DFT results

F out-diffusion at Si-terminated ZrSi2(021), axes c < a < b, the most weakly bound atom of an adsorbed layer of 4.9 F atoms/nm² (3 per cell), with the others left on the surface, from its most stable site up to 2.58 Å deep to that on the surface by BEEF-vdW on rescaled rev-vdW-DF2 geometries (remark: not checked against measurements; metastable, as a structure with another adatom moved lies lower; the saddle leads to a state with another adatom moved; not the effective barrier, as the route passes a lower minimum that would trap the atom) -> energy of the saddle point relative to the starting site (without zero-point energy) 0.75 eV
outward O migration at the Al-terminated (110) surface of TiAl in its γ phase, indices of the four-atom cell, the most weakly bound atom of an adsorbed layer of 4.4 O atoms/nm² (3 per cell), with the others left on the surface, from its most stable site 2.15 to 5 Å deep to that up to 2.15 Å deep by rev-vdW-DF2 (remark: not checked against measurements; the shallow and deep sites lie at nearly one depth; not the effective barrier, as the route passes a lower minimum that would trap the atom) -> energy of the saddle point relative to the starting site (without zero-point energy) 0.97 eV
carbon ingress at the (100) face of tungsten, 1.2 × 10¹⁴ C atoms/cm², migration from the most favorable site no deeper than 2.15 Å to the most favorable one 2.15–4.3 Å deep by BEEF-vdW on rescaled rev-vdW-DF2 geometries (remark: not checked against measurements; not the effective barrier, as the route passes a lower minimum that would trap the atom) -> energy of the saddle point relative to the starting site (without zero-point energy) 2.67 eV
O in-diffusion at Co/Si-terminated CoSi2(110), 1.2 × 10¹⁴ O atoms/cm², migration from the most favorable site no deeper than 2.15 Å to the most favorable one 2.15–4.3 Å deep by rev-vdW-DF2 (remark: not checked against measurements; not the effective barrier, as the route passes a lower minimum that would trap the atom) -> energy of the saddle point relative to the starting site (without zero-point energy) 0.60 eV
outward migration of silicon at Pd(111), 1.7 Si atoms/nm² coverage, out of the favoured site 2.15 to 4.3 Å below the surface into the favoured surface site by r2SCAN+rVV10 on rescaled rev-vdW-DF2 geometries (remark: not checked against measurements; metastable, as a structure with a displaced host atom lies lower; the saddle leads to a state with a displaced host atom; not the effective barrier, as the route passes a lower minimum that would trap the atom) -> energy of the saddle point relative to the starting site (without zero-point energy) 0.38 eV
F out-diffusion at Sc-terminated ScSi(010), axes c < a < b, the most weakly bound atom of an adsorbed layer of 10.3 F atoms/nm² (6 per cell), with the others left on the surface, from its most stable site up to 2.15 Å deep to that on the surface by BEEF-vdW on rescaled rev-vdW-DF2 geometries (remark: not checked against measurements; metastable, as a structure with another adatom moved lies lower; the saddle leads to a state with another adatom moved; not the effective barrier, as the route passes a lower minimum that would trap the atom) -> energy of the saddle point relative to the starting site (without zero-point energy) 0.03 eV
inward sulfur diffusion at TiSi2(111) (C54 phase, Si-terminated), axes a < b < c, 1.5 S atoms/nm², from its most stable site up to 2.15 Å deep to that 2.15 to 4.3 Å deep by RPBE on rescaled rev-vdW-DF2 geometries (remark: not checked against measurements; the clean surface is partly reconstructed; a host atom moved far off its site; metastable, as a structure with a displaced host atom lies lower; the saddle leads to a state with a displaced host atom; not the effective barrier, as the route passes a lower minimum that would trap the atom) -> energy of the saddle point relative to the starting site (without zero-point energy) 2.13 eV
B diffusion toward the bulk at the N-terminated (10-11) face of ε-phase TaN, 1.2 × 10¹⁴ B atoms/cm², migration from the most favorable site no deeper than 2.15 Å to the most favorable one 2.15–4.3 Å deep by BEEF-vdW on rescaled rev-vdW-DF2 geometries (remark: not checked against measurements; metastable, as a structure with a displaced host atom lies over 1 eV lower; the saddle leads to a state with a displaced host atom; not the effective barrier, as the route passes a lower minimum that would trap the atom) -> energy of the saddle point relative to the starting site (without zero-point energy) 2.86 eV
sulfur ingress at the (111) face of iridium, 1.7 × 10¹⁴ S atoms/cm², migration from the most favorable site no deeper than 2.15 Å to the most favorable one 2.15–4.3 Å deep by rev-vdW-DF2 (remark: not checked against measurements; metastable, as a structure with a displaced host atom lies lower; the saddle leads to a state with a displaced host atom; not the effective barrier, as the route passes a lower minimum that would trap the atom) -> energy of the saddle point relative to the starting site (without zero-point energy) 2.68 eV
outward P diffusion at NiSi(111) (Ni/Si termination), axis order b < a < c, 1.3 nm⁻² of P, most stable site (depth ≤ 2.15 Å) to most stable surface site by r2SCAN+rVV10 on rescaled rev-vdW-DF2 geometries (remark: not checked against measurements; metastable, as a structure with a displaced host atom lies over 1 eV lower; the saddle leads to a state with a displaced host atom; not the effective barrier, as the route passes a lower minimum that would trap the atom) -> energy of the saddle point relative to the starting site (without zero-point energy) 0.05 eV
outward diffusion of N at the Si-terminated hexagonal MoSi2(10-11) surface, the most weakly bound atom of an adsorbed layer of 9.8 N atoms/nm² (7 per cell), with the others left on the surface, from its most stable site 2.15 to 4.3 Å deep to that up to 2.15 Å deep by r2SCAN+rVV10 on rescaled rev-vdW-DF2 geometries (remark: not checked against measurements; the layer reconstructs the surface, and other reconstructions may be lower; a whole plane shifted sideways, so it may depend on the slab's size; not the effective barrier, as the route passes a lower minimum that would trap the atom) -> energy of the saddle point relative to the starting site (without zero-point energy) 0.28 eV
outward F diffusion at the mixed Ru/Si-terminated (110) surface of CsCl-type RuSi, weakest-bound F_ads of 7 per cell (9.6 atoms nm⁻²), starting 2.15–4.3 Å below the surface and ending in the first 2.15 Å below it, both at minimum-energy sites, coadsorbates staying on the surface by rev-vdW-DF2 (remark: not checked against measurements; the saddle leads to a state with a displaced host atom; not the effective barrier, as the route passes a lower minimum that would trap the atom) -> energy of the saddle point relative to the starting site (without zero-point energy) 0.31 eV
outward migration of sulfur at Ru(0001), 1.7 S atoms/nm² coverage, out of the favoured site 2.15 to 4.3 Å below the surface into the favoured surface site by r2SCAN+rVV10 on rescaled rev-vdW-DF2 geometries (remark: not checked against measurements; metastable, as a structure with a displaced host atom lies lower; the saddle leads to a state with a displaced host atom; not the effective barrier, as the route passes a lower minimum that would trap the atom) -> energy of the saddle point relative to the starting site (without zero-point energy) 0.11 eV
outward diffusion of F at the Co/Si-terminated CoSi(100) surface, 1.3 F atoms/nm², from its most stable site 2.15 to 4.3 Å deep to that up to 2.15 Å deep by rev-vdW-DF2 (remark: not checked against measurements; the saddle leads to a state with a displaced host atom; not the effective barrier, as the route passes a lower minimum that would trap the atom) -> energy of the saddle point relative to the starting site (without zero-point energy) 0.05 eV
H out-diffusion at Si-terminated TaSi2(10-12), 1.0 H atoms/nm², from the lowest-energy site at a depth of 2.15–4.3 Å to the lowest-energy site within 2.15 Å below the surface by r2SCAN+rVV10 on rescaled rev-vdW-DF2 geometries (remark: not checked against measurements; not the effective barrier, as the route passes a lower minimum that would trap the atom) -> energy of the saddle point relative to the starting site (without zero-point energy) 0.39 eV
N out-diffusion at Al-terminated RuAl(100), surface coverage of 9.8 N atoms per nm², 7 per supercell, most weakly adsorbed atom going from its most favorable site no deeper than 2.15 Å to its most favorable surface site, the rest left on the surface by RPBE on rescaled rev-vdW-DF2 geometries (remark: not checked against measurements; not the effective barrier, as the route passes a lower minimum that would trap the atom) -> energy of the saddle point relative to the starting site (without zero-point energy) 1.72 eV